With DFT (PBEsol), we obtain for (In, Mo) co-doped anatase TiO2 (2 In_Ti + 1 Mo_Ti in 8 f.u.) (lowest arrangement found, stress-free, space group P1, the ideal anatase cell's axes a ≤ b, single domain at 0 K and fixed strain) (remark: the same calculation in r2SCAN+rVV10 missed its lab check; the cell is polar, so this may be a frozen ferroelectric's response) a ΔD/(ε_0 ΔE) along b between E = ±1 MV/cm of 68.5, a polarisation response to a 1 MV/cm field along b, in the less polarisable sense of 5.75 μC/cm2, a b-axis energy storage density (ESD) at 1 MV/cm in the stiffer sense of 2.58 J/cm³, an induced polarization ΔP at E = 1 MV/cm in the more polarizable sense of b of 6.20 μC/cm2 and a stored energy density at 1 MV/cm along the b axis for the softer field polarity of 2.75 J/cm³. Calculations on a Zr atom (bonded to 4 Cl, and to 3 O of the surface) of intact adsorbed ZrCl4 on hydroxylated α-Al2O3(0001), with 15.3 bridging OH per nm² (coverage 0.73 per nm²) with r²SCAN ΔSCF on r²SCAN+rVV10 geometries (remark: not checked against measurements; less sure for a transition metal in a compound) yield a ΔE_B(Zr 3d5/2) relative to Zr bound to 4 Cl in ZrCl4(g) of -2.86 eV, a Zr 3d5/2 BE shift, initial-state part (reference: Zr bonded to 4 Cl in gas-phase ZrCl4) of -1.77 eV and a screening term in ΔE_B(Zr 3d5/2) relative to Zr bound to 4 Cl in ZrCl4(g) of -1.09 eV. Calculations on the reaction CHNH* → CH* + NH* on N/Ti-terminated TiN(100) with rev-vdW-DF2 yield a carbon-nitrogen distance in the activated complex (bond being broken) of 2.23 Å, an imaginary frequency of the transition state (magnitude, rigid slab) of 195 cm-1, a net adsorbate charge at the transition state from Bader analysis of -0.64 e and a zero-point vibrational energy correction to the forward reaction barrier of -0.07 eV. With r²SCAN+rVV10, we obtain for the reaction Mo(CO)6 → Mo(CO)5* + CO on 4H-SiC(0001), with one OH on each top Si atom (0.98 nm² cell) (remark: on the hexagonally stacked one of this polytype's two terraces) a Mo–O separation at the saddle point for the bond that forms of 3.34 Å, a d_TS(Mo–C) of the bond cleaved in the reaction of 3.23 Å, a lower bound for the imaginary normal-mode frequency of the first-order saddle point of 86 cm-1 and a ZPE contribution to the energy of the transition state measured from the separated reactants of -0.03 eV. Calculations on the gas-phase reaction Li(NEt2) → LiH + EtN=CHMe with r²SCAN-D4//PBE0-D3(BJ) (remark: not checked against measurements; the saddle lies below the separated products) yield a ΔH^‡(298 K), single step of 80.5 kJ/mol. Calculations on S substituting for Si at the Σ5 (310)[001] symmetric tilt grain boundary in fluorite CoSi2 (1.12 solute atoms per nm²) with DFT (PBEsol) (remark: not checked against measurements; a lower structure may exist) yield a segregation energy relative to the equivalent site in bulk CoSi2 (negative if bound), most stable site of -1.25 eV. With DD-r²SCAN + one-dimensional multiphonon theory with HSE06 coupling, we obtain for the H interstitial in wurtzite aluminium nitride [P63mc] (net spin 0 μB at charge +1 and 1 μB at charge 0, in a metastable form at charge 0) (remark: one charge is never the lowest (negative U); from an extrapolated curve; near or past the s-wave limit, so it only shows fast capture; such values missed their lab check badly, and real capture can be far faster) an electron trapping cross-section at room temperature, direct multiphonon mechanism, trap charge +1 before capture of 1.2e-12 cm². With rev-vdW-DF2, we obtain for SiClOH/MoSi2(10-11) (hexagonal phase, Si termination) a d_min(O–Si), adsorbate O to surface Si of 1.85 Å, a d_min(Si–Mo), adsorbate Si to surface Mo of 2.53 Å, a shortest bond from adsorbate Si to surface Si of 2.74 Å, an oxygen–hydrogen bond length in the adsorbate of 0.98 Å, an oxygen–silicon bond length in the adsorbate of 1.87 Å and a silicon–chlorine bond length in the adsorbate of 2.09 Å. With HSE06 ΔSCF on r²SCAN+rVV10 geometries, we obtain for an N atom (in C8H19MoN2; bonded to C and Mo; accepting an H bond from O; one of 2 alike) of the adsorbed product of the step O-Mo(NtBu)2(NMe2)* → O-MoH(NtBu)2* + MeN=CH2 (earlier: Mo(NtBu)2(NMe2)2 binds at O-H and loses NMe2 as HNMe2) on α-cristobalite SiO2(101) with 4.9 Q³ silanols/nm² (coverage 0.61 per nm²) (remark: not checked against measurements; the product may have lower forms) a core-level N 1s binding-energy shift (relative to N bonded to C and Mo in gaseous Mo(NtBu)2(NMe2)2) of 0.85 eV. Calculations on the acid dissociation [Co(H2O2)(O2)(H2O)4]⁺ ⇌ [Co(HO2)(O2)(H2O)4] + H⁺ in water (ligand, in any protonation state: peroxide) with ωB97M-V/SMD//B3LYP-D4 with 12 explicit outer waters (remark: this method missed its lab check; the method's mean absolute error on like measurements is 1.6 log units; a ligand is largely a radical, so the oxidation state is only formal) yield a −log₁₀ K_a (T = 25 °C) of 6.8 and a standard Gibbs free energy change for the reaction at 25 °C of 39.0 kJ/mol. With r²SCAN-D4//ωB97X-D3(BJ), we obtain for gaseous InF3(py) (name: trifluoro(pyridine)indium) (remark: not checked against measurements) an ionization energy without geometry relaxation of 10.55 eV, an adiabatic IE to a weakly bound cationic complex of fragments of 10.10 eV, a vertical first electron affinity of 0.84 eV, an electron affinity (adiabatic) of 1.39 eV and an anion VDE of 1.75 eV. With rev-vdW-DF2, we obtain for NBN adsorbed on Rh(111) a d_min(N–Rh), adsorbate N to surface Rh of 2.02 Å, a d_min(B–Rh), adsorbate B to surface Rh of 2.10 Å and a longest intra-adsorbate N-B bond length of 1.41 Å. With DFT (PBEsol), we obtain for interstitial O at the metastable form of the coincidence interface of RuAl(110) with O-terminated α-quartz SiO2(0001) (one solute atom per 1.26 nm², matched at 10:6 surface cells, rotated by 0°, SiO2 strained by 1.1% and -1%) (remark: the same calculation in r2SCAN missed its lab check; an idealized interface, with no sites tried inside the SiO2; the partner has distorted; the clean interface may be only metastable; the interface was relaxed in a higher electronic state; the conductor would break within itself first; the fracture surfaces are metastable; the bare oxygen-rich face may have a lower form) a Rice-Wang embrittlement energy per solute atom, signed negative for embrittlers and positive for cohesion enhancers, solute ending up on the RuAl fracture surface of -0.96 eV. With r2SCAN meta-GGA, we obtain for the H interstitial in titanium monosilicide [Pnma] a defect relaxation volume (192-site supercell) of 1.0 Å^3, a distance from the point-defect atom to the closest titanium atom of 1.96 Å and a QTAIM charge of the H defect atom of -0.55 e. With LAK on r²SCAN geometries, we obtain for an H atom (neighbours Ga at 1.58 Å (which has 3 O); nearest O at 2.45 and 2.64 Å) at an O vacancy holding one H (charge 0; as H on metal; the missing O was bonded to 2 Ga and 1 Zn; nearest metals Ga at 1.6 Å, Zn at 2.1 Å, Ga at 2.3 Å, Ga at 3.1 Å and Zn at 3.1 Å) in amorphous oxide with a metal composition of In:Ga:Zn = 1:2:1 (remark: not checked against measurements; a learned potential made the glass; this form is never the stable one in HSE06) an isotropic hyperfine coupling a_iso(¹H) of 37.5 MHz, an A_min(¹H) (hyperfine principal value of smallest magnitude) of 34.2 MHz, a principal ¹H hyperfine coupling constant of intermediate magnitude of 35.6 MHz and a principal value of A(¹H) with the largest magnitude of 42.5 MHz. With r²SCAN+rVV10, we obtain for wurtzite Ga0.75Sc0.25N with O on 6.25% of the anion sites and compensating vacancies on 2.08% of the cation sites (stress-free, one quasi-random Ga35Sc12N45O3 cell) a density of 5.274 g/cc, an effective IR-active phonon frequency for E ⊥ c of 542 cm-1 and an effective IR-active phonon frequency for E ∥ c of 459 cm-1. With RPBE//rev-vdW-DF2, we obtain for bond scission in SiCl3I* yielding SiCl2I* + Cl* on Si-terminated HfSi(210) (axes chosen so that b < c < a) (remark: an adsorbate has partly split; it probably has a faster way to split; no saddle was found on the path; the top lies below the separated reactants or products) an energy barrier of the proposed pathway from the adsorbed reactant of -0.01 eV. With RPBE//rev-vdW-DF2, we obtain for O adatom layer on the (110) face of tungsten (1.14 nm² cell) (remark: the surface itself rearranges; lies above a mixture of thinner and denser layers in rev-vdW-DF2; may be far too high, as forms that rebuild the surface were set aside) a mean formation energy per adsorbate at 15.8 per nm², against O2(g) of -3.18 eV. With transition-state theory on rev-vdW-DF2//r²SCAN+rVV10, we obtain for butanethiol adsorbed on a-MoO3 with 4.1 OH/nm² (Mo native oxide model) (1.46 nm² cell, gas at 10 Pa) (remark: not checked against measurements; one patch of a glass that a learned potential made) a log₁₀ of the equilibrium fractional surface coverage of the undissociated molecule at 250 °C, reactions excluded of -6.6. With r²SCAN with spin–orbit coupling, we obtain for CaAg2Ge2 [I4/mmm] (r2SCAN structure) a mean Fermi velocity v_F of 9.32 ×10⁵ m/s. With r2SCAN meta-GGA, we obtain for Pca2₁ HfO2 with 6.25% Gd on cation sites, compensated by vacancies on 1.56% of O sites ((001) film at -2% biaxial strain, one quasi-random Hf30Gd2O63 cell) (remark: not checked against measurements) a lattice parameter a of 5.162 Å, a lattice parameter b of 4.948 Å and a lattice constant c of 5.159 Å. With harmonic transition-state theory on r²SCAN+rVV10//rev-vdW-DF2, we obtain for Ru(C2H5)Cl(CO)3* → RuCl(CO)3* + C2H5* on Ru(0001) (remark: the same calculation in rev-vdW-DF2 missed its lab check on barriers; a ligand is bound by another atom than usual; only an estimate, as no saddle converged) a decadic logarithm of the forward rate coefficient in s⁻¹ at 200 °C of 0.6, a decadic logarithm of the forward rate coefficient in s⁻¹ at 300 °C of 2.9 and a decadic logarithm of the forward rate coefficient in s⁻¹ at 400 °C of 4.5. Calculations on c-[CCCH2CH2CCHCH2CH2]* + O* → c-[CCCH2CH2CCCH2CH2]* + OH* on Ir(211) with harmonic transition-state theory on optB88-vdW//rev-vdW-DF2 (remark: the same calculation in rev-vdW-DF2 missed its lab check on barriers; a much lower path may exist) yield a log10(k_f/s⁻¹) at 200 °C, per site at unit coverages of -9.1, a log10(k_f/s⁻¹) at 300 °C, per site at unit coverages of -5.2, a log10(k_f/s⁻¹) at 400 °C, per site at unit coverages of -2.5 and a log10 of the reverse rate constant in s⁻¹ at 300 °C, per site at unit coverages of -1.4. With r²SCAN+rVV10//rev-vdW-DF2, we obtain for the surface step Co(CH2CHCH2)(CO)3* + H* → Co(CO)3* + CH3CHCH2* on the Co/Si-terminated (100) face of CoSi (remark: the same calculation in rev-vdW-DF2 missed its lab check; the energy of spin polarization is rev-vdW-DF2's; the saddle is only one stage's, and another may be higher; DFT didn't follow the whole path; the slab's lower magnetic state isn't used) an E_a relative to separately adsorbed reactants of 0.96 eV.